Calculated properties

PdPt5Ga2 in I4/mmm; MACE-MPA-0 (machine-learned potential); volume 15.3 A^3/atom
Ge5N8Si in I-4, no. 82, neutral germanium monovacancy (V_Ge) (site 1 of 2), 28-atom host supercell; GGA-PBE; net spin magnetization integrated over the cell 4 μ_B
OsSe2, (001) film, about 9 Å thick, with S for the outermost Se; GGA-PBEsol; calculated minimum direct band gap 0.244 eV
GeSi3TiZr(100) surface in C2, no. 5, d_slab = 4.3 Å; GGA-PBEsol; surface energy per unit area 1.59 J/m^2
zinc-blende aluminum phosphide, neutral aluminum antisite on the phosphorus site (Al_P), 32-atom host supercell; GGA-PBEsol (remark: doubtful); net spin magnetization integrated over the cell 2 μ_B
Al2CoRu(110) surface in P4/mmm, no. 123, d_slab = 4.1 Å; GGA-PBE (remark: doubtful: it includes the strain energy of another functional's geometry); surface energy per unit area 2.29 J/m^2
C2SiTa in P63mc, no. 186; SevenNet-l3i5 (machine-learned potential); elastic modulus C44 43.55 GPa; Poisson's ratio (Voigt–Reuss–Hill average) 0.337; longitudinal wave speed c_L in a polycrystal 5.920 km s⁻¹; v_t (polycrystal) 2.937 km s⁻¹; Θ_D (elastic) 423.4 K
hcp indium(0001) surface in P63/mmc, no. 194, d_slab = 15.8 Å; r²SCAN; surface energy per unit area 0.36 J/m^2; vs observed: In (I4/mmm): mean surface energy = 0.674 J/m² (high temperature, near melting point)
Ga2LuAlO6 in R3; GGA-PBE; hole effective mass (harmonic mean over directions) 1.886 m_0
Mo3Se4Te4W in Imm2, no. 44, neutral selenium monovacancy (V_Se) (next to 1 Mo and 2 W), 24-atom host supercell; rVV10; mean radial displacement of the defect's first coordination shell (positive outward) -0.094 angstrom; largest host-atom relaxation distance 0.193 angstrom
MgO3Zn2(001) surface in Immm, no. 71, d_slab = 4.5 Å; rigid-ion Morse (force field); surface energy per unit area 2.02 J/m^2
germanium antimonide (GeSb) in Fm-3m, no. 225, (001) slab, d_slab = 8.6 Å; optB88-vdW (remark: doubtful: it includes the strain energy of another functional's geometry); surface energy per unit area 0.47 J/m^2
CdMgSe2(110) surface in I-42d, no. 122, d_slab = 4.2 Å; PBE+D3(BJ); CBM depth below vacuum 3.39 eV
PtRh(10-10) surface in R-3m, no. 166, d_slab = 6.3 Å; SevenNet-l3i5 (machine-learned potential); surface energy per unit area 1.31 J/m^2
Ga2Al3As4Sb in R3m; MACE-MPA-0 (machine-learned potential); formation enthalpy -0.37 eV per atom
Hf3ZrNb4N8 in P-6m2; PET-MAD-S 1.6 (machine-learned potential); volume 11.1 A^3/atom
2H-tungsten diselenide, neutral hydrogen interstitial (H_i), +0.8% biaxial strain in the (0001) plane, 24-atom supercell; HSE; calculated maximum gap around the Fermi energy 0.665 eV; calculated E_gap (HOMO-LUMO) 0.000 eV; vs observed: undoped WSe2 (P63/mmc): band gap = 1.2 eV (indirect)
hexagonal gallium telluride in P63/mmc, no. 194, atomically thin sheet, 3-layer slab; PBE+D3(BJ); cleavage energy 0.31 J/m^2
PtS2Se2Sn, atomically thin sheet; MACE-MPA-0 (machine-learned potential); formation enthalpy -0.37 eV per atom
As2BaNi2(001) surface in C2/m, no. 12, d_slab = 7.8 Å; optB88-vdW; vacuum work function 4.26 eV
Be3Cu in C2/m, no. 12; PET-OMAD-S (machine-learned potential) (remark: without LO-TO splitting); highest Γ-point phonon frequency 603 1/cm
Cd3GaInO8Sn in Cm, no. 8; MACE-MPA-0 (machine-learned potential); modulus of rigidity (Hill average) 33.86 GPa; VRH Young's modulus 93.21 GPa; Γ-point frequency of the computational cell's topmost phonon branch 593.0 1/cm; ΔE_mix vs. Cm Cd3Ga2SnO8 and Cm Cd3In2SnO8 -13.99 meV atom⁻¹; Poisson's ratio (Voigt–Reuss–Hill average) 0.377; longitudinal wave speed c_L in a polycrystal 5.139 km s⁻¹
AsIn2N in P-4m2, no. 115, silicon substituting for arsenic (Si_As), 1 of 8 replaced; GGA-PBEsol; unit-cell parameter a 3.853 angstrom; unit-cell parameter c 5.665 angstrom; average of the 4 shortest interatomic distances from the doping site 2.546 angstrom; relative change in mean atomic volume -0.212 %
AlGaN2 in P3m1, no. 156, neutral hydrogen interstitial (H_i), 36-atom cell, μ_i = μ_i(pure element); DFT-LDA (remark: doubtful: it includes the strain energy of another functional's geometry); E_form 2.84 eV